Calculated properties

the aqueous cleavage of the Si-Si bond of Si(OH)3-SiH3 (a cluster model of silicon) by F⁻, 1 further explicit water, etchant at 1 mol/L, associative path | ωB97M-V/SMD//B3LYP-D4 (remark: this method missed its lab check; with so few waters the separated reactants lie too high, so the etchant seems too reactive) | G(reactant complex) − G(separated reactants) at 25 °C -14.4 kJ mol⁻¹ | ΔG<sub>TS1</sub> relative to the sum of the isolated reactants (Si–F bond making, T = 25 °C) 1.4 kJ mol⁻¹ | ΔG of the adduct intermediate with respect to the separate reactants at 25 °C -15.0 kJ mol⁻¹ | G<sub>rel</sub>(TS2) for Si-Si scission and H transfer (T = 25 °C, isolated reactants = 0) -5.2 kJ mol⁻¹ | ΔG of the product complex vs. separated reactants (25 °C) -120.3 kJ mol⁻¹
gas-phase dissociative electron attachment e⁻ + CrCp2 → CrCp⁻ + Cp | PBE0-D3(BJ)//ωB97X-D3(BJ) (remark: not checked against measurements) | thermochemical threshold at 0 K 2.78 eV
gas-phase reaction Ru(allyl)2 → Ru(allyl) + allyl | PBE0-D3(BJ) (remark: a ground state's spin is unsure) | smallest Ru-C interatomic distance to the leaving ligand in the reactant 2.047 angstrom | longest Ru-C bond length to the leaving ligand in the reactant 2.162 angstrom | cumulative Wiberg-Mayer bond order of the leaving ligand to the remaining fragment 1.70 | Q<sub>Bader</sub>(L), L = leaving ligand, reactant geometry -0.30 e | D<sub>e</sub> (frozen fragment geometries) 380 kJ mol⁻¹
a-In<sub>2</sub>O<sub>3</sub>, O atom (of a hydroxyl; neighbours In at 2.23 Å (which has 6 O), In at 2.32 Å (6 O), In at 2.33 Å (6 O); H at 0.970 Å; 0.97 Å from the defect) at interstitial H (charge +1; as a hydroxyl; nearest metals In at 2.5 Å, In at 2.6 Å, In at 2.7 Å, In at 2.8 Å and In at 3.0 Å), broadened by 1 eV, energy scale aligned to the experimental peak of ZnO | r2SCAN with half a core hole (remark: such values missed their lab check; a learned potential made the glass) | oxygen K-edge XAS onset (0.25 Mb cross-section threshold) 533.56 eV | spectral centroid E<sub>c</sub> of the oxygen K-edge absorption in the range 528 to 548 eV 539.62 eV | O K-edge NEXAFS peak position (1st of 3) 536.1 eV | O K-edge NEXAFS peak energy (2nd peak out of 3) 540.4 eV | hν at O K-edge XAS peak 3 of 3 544.7 eV
gas-phase reaction Pt(PF3)4 → Pt(PF3)3 + PF3 | a collision-limit estimate on r2SCAN-D4//PBE0-D3(BJ) (remark: not checked against measurements) | upper limit of log10 k∞ (k∞ in s⁻¹) at 200 °C 7.0 | upper limit of log10 k∞ (k∞ in s⁻¹) at 300 °C 9.5 | upper limit of log10 k∞ (k∞ in s⁻¹) at 400 °C 11.2
an extra Ru atom in borophosphosilicate glass with three B and two P to 14 Si, charge +1, Fermi level at mid-gap, mean over cells' lowest sites | PBEsol on r2SCAN geometries (remark: not checked against measurements; the glass is a bond-switching model) | E<sub>sol</sub> (ref. bulk Ru) 5.31 eV | E<sub>sol</sub> vs. isolated Ru atom -2.46 eV
(001)-oriented Si with an otherwise Cl-saturated 2×1 surface reconstruction, reaction NH3(g) → NH2* + H* (dissociative adsorption) at the two atoms of one dimer (bare Si and bare Si), lateral cell size 2.36 nm² | r2SCAN+rVV10 | TS bond length of the new N-Si bond 1.82 angstrom | TS bond length of the new H-Si bond 1.81 angstrom | saddle-point distance R(N···H) of the bond broken in the reaction 1.45 angstrom | lower limit of the transition-state imaginary vibrational frequency 1394 cm-1
bare Pt(111), reaction AcOH → OAc* + H* (by O-H scission; AcOH = acetic acid), 1.07 nm² cell | optB88-vdW//r2SCAN+rVV10 (remark: r2SCAN+rVV10 missed its lab check on barriers; its electronic state is in doubt) | activation barrier from the adsorbed state 0.59 eV | transition-state energy relative to the separated reactants -0.10 eV
NiSi<sub>2</sub> [Fm-3m], free-standing [110] NW (diameter 1.66 nm), wire stoichiometry Ni<sub>21</sub>Si<sub>42</sub>, 63-atom 1D unit cell, axial current, 300 K, resolved by projection on spheres around the atoms | r²SCAN | G<sub>undercoordinated</sub>/G<sub>total</sub> (ballistic) 70.0 %
gaseous SeO3, name: selenium trioxide | binary-encounter-Bethe (BEB) theory on Hartree-Fock orbitals with an ωB97M-V threshold (remark: not checked against measurements) | peak value of the total electron ionisation cross-section Q<sub>ion</sub> 6.65 Å² | incident electron energy at maximum ionization cross section 97 eV
(111)-oriented RuSi surface [Pm-3m], Si atom 1.39 Å below the top atom on the Si termination, 16.8 Å thick (1×1) slab with opposite Ru and Si terminations, cut between layers 0.84 Å apart and relaxed | r²SCAN | outward displacement from the ideal bulk position 0.20 angstrom | displacement parallel to the surface from the ideal bulk site 0.00 angstrom | Bader charge 0.73 e | minimum Si-Ru distance 2.444 angstrom
α-quartz SiO<sub>2</sub> [P3<sub>2</sub>21], complex formed by oxygen-site carbon and a copper interstitial defect, charge +1, spin 1, about C1 symmetry, nucleus: O with 2 Si at 1.60 to 1.62 Å, 2.84 Å from the atom with the most spin | DD-PBE0 on HSE06 geometries (remark: the ground state is unsure) | isotropic ¹⁷O HFCC -3.34 MHz | oxygen-17 anisotropic hyperfine constant b, defined by A∥ = a + 2b -1.96 MHz | eQV_zz/h at the ¹⁷O nucleus -5.37 MHz | atomic spin population (Voronoi partitioning) 0.023 electrons
ferroelectric LiTaO3 [R3c], Ru on Li's site | r²SCAN | minimum Ru–O interatomic distance in charge state +2 2.04 angstrom | Ru displacement from the ideal lattice site, charge state +2 0.31 angstrom | minimum Ru–O interatomic distance in charge state +1 2.10 angstrom | Ru displacement from the ideal lattice site, charge state +1 0.39 angstrom | minimum Ru–O interatomic distance in charge state 0 2.13 angstrom | Ru displacement from the ideal lattice site, charge state 0 0.39 angstrom
Si at the coincidence boundary between Mo (001) and TiN (001), Γ = 1/0.79 atoms/nm², 8:9 interface supercell, twisted by 45°, TiN lattice strained -0.7% and -0.7% | GGA-PBEsol (remark: not checked against measurements; an idealized interface, with no sites tried inside the TiN) | lowest segregation energy, referenced to a substitutional site in bulk Mo (negative values favour segregation) -1.75 eV
a free-standing (111) film of 8 cation layers cut from polar orthorhombic (Pca21) ZrO2, polar axis c, bare | r2SCAN+rVV10 (remark: not checked against measurements) | bond length averaged over cation layer 7 counting inward from the face toward which the polarization points 2.140 angstrom | bond length averaged over cation layer 8 counting inward from the face toward which the polarization points 2.123 angstrom
thermal Ir ALD on Ir(111) using Ir(EtCp)(CO)2 followed by N<sub>2</sub>O, doses: 10 Pa for 2 s then 100 Pa for 10 s, with 5 s purges | a mean-field microkinetic model on rev-vdW-DF2 (worse than guessing on published processes) (remark: this model missed its lab check; the precursor already loosens a ligand as it lands; the model has no sink for the precursor's carbon, so any that stays limits growth; the precursor may go on decomposing, so the real window may end far lower; the film may be impure; near this end, may be a numerical spike; near this end, the outcome rests on a by-product's vapour pressure, which is very unsure) | minimum temperature of the ALD window, scanned from 50 to 400 °C 350 °C